Within WC, the (100) surface of ScAu3 (Pmmn) (9.6 Å film) is found to have a vacuum work function of 4.3 eV. Within r2SCAN, the (11-20) surface of IrB3 (P63/mmc, hexagonal) (7.3 Å thick film) is found to have a vacuum work function of 5.4 eV. The (001) surface of TaRh (P2/m) (18.1 Å film) was studied in HSE06, where its vacuum work function equals 4.5 eV. A (110) film of MnPtCuAl (ca. 11 Å thick) was studied in HSE06, where its vacuum work function equals 4.6 eV. Within PBEsol, the (10-10) surface of Ru2Ir2CuAl3 (R-3m) (3.6 Å film) is found to have a vacuum work function of 4.4 eV. Within r2SCAN, the (100) surface of LaCuGa3 (I4mm, tetragonal) (6.4 Å thick film) is found to have a vacuum work function of 3.8 eV. The (100) surface of Sc5GeS5 (C2/m, monoclinic) (11.0 Å thick film) was studied in v2-sregTM, where its vacuum work function equals 3.7 eV. Within HSEsol, the (110) surface of Fe4Pt3Ni (P4/mmm, tetragonal) (7.5 Å thick film) (remark: doubtful: the cells may be in different spin or electronic states, so their differences needn't come from the stated change) is found to have a vacuum work function of 4.8 eV.